First-principles data

At the r2SCAN+rVV10 level, Pb3In10Te3 (space group I4/mmm) shows an intraband plasma frequency maximised over crystal directions of 5.70 eV and a difference between the maximum and minimum plasma frequencies of 2.68 eV.

According to r2SCAN+rVV10, 1H-AlCaSi (space group P-6m2) has an intraband plasma frequency maximised over crystal directions of 4.72 eV and a difference between the maximum and minimum plasma frequencies of 1.18 eV.

At the r2SCAN+rVV10 level, CoYC (space group P42/mmc) shows an intraband plasma frequency maximised over crystal directions of 2.43 eV.

At the r2SCAN+rVV10 level, Pd8Ca2B2H (space group Cmmm) shows an intraband plasma frequency maximised over crystal directions of 5.05 eV and a difference between the maximum and minimum plasma frequencies of 1.50 eV.

At the r2SCAN+rVV10 level, Lu3BC3 (space group Cmcm) shows an intraband plasma frequency maximised over crystal directions of 2.25 eV and a difference between the maximum and minimum plasma frequencies of 0.13 eV.

According to r2SCAN+rVV10, AlRe (space group P4/nmm) has an intraband plasma frequency maximised over crystal directions of 2.24 eV and a difference between the maximum and minimum plasma frequencies of 0.28 eV.

At the r2SCAN+rVV10 level, La3Ge3Cl2 (space group C2/m) shows an intraband plasma frequency maximised over crystal directions of 2.83 eV and a difference between the maximum and minimum plasma frequencies of 2.19 eV.

According to r2SCAN+rVV10, Ga2Rh3Y (space group Imma) has an intraband plasma frequency maximised over crystal directions of 6.98 eV and a difference between the maximum and minimum plasma frequencies of 4.37 eV.

At the r2SCAN+rVV10 level, Zr3ThSe6 (space group C2/m) shows an intraband plasma frequency maximised over crystal directions of 4.21 eV and a ratio of the second-smallest to the smallest plasma frequency of 2.3.

At the r2SCAN+rVV10 level, ZrSiTe (space group P4/nmm) shows an intraband plasma frequency maximised over crystal directions of 4.07 eV and a difference between the maximum and minimum plasma frequencies of 2.70 eV.

According to r2SCAN+rVV10, InTi2Si2N5 (space group R-3m) has an intraband plasma frequency maximised over crystal directions of 6.50 eV, an RMS Fermi velocity v_F,rms of 8.27 10⁵ m/s, a bulk resistivity times mean free path, ρ_0λ of 17.4 10⁻¹⁶ Ω m², a ρ_0λ along the optimal transport axis of 11.8 10⁻¹⁶ Ω m² and a signed spin polarisation of the current (majority +, minority −) of 0.0 %.

According to r2SCAN+rVV10, Ti5C3O2 (space group R-3m) has an intraband plasma frequency maximised over crystal directions of 5.46 eV and a difference between the maximum and minimum plasma frequencies of 3.20 eV.

According to r2SCAN+rVV10, 1T-CoTe2 has an intraband plasma frequency maximised over crystal directions of 5.13 eV and a mean in-plane plasma energy ħω_p of 5.13 eV.

According to r2SCAN+rVV10, LiZn2 (space group P63/mmc) has an intraband plasma frequency maximised over crystal directions of 8.93 eV and a difference between the maximum and minimum plasma frequencies of 2.31 eV.

At the r2SCAN+rVV10 level, Hf2KS4 (space group P2/m) shows an intraband plasma frequency maximised over crystal directions of 3.75 eV and a difference between the maximum and minimum plasma frequencies of 3.14 eV.

At the r2SCAN+rVV10 level, Nb6SrO (space group P4/nmm) shows an intraband plasma frequency maximised over crystal directions of 5.43 eV and a difference between the maximum and minimum plasma frequencies of 3.81 eV.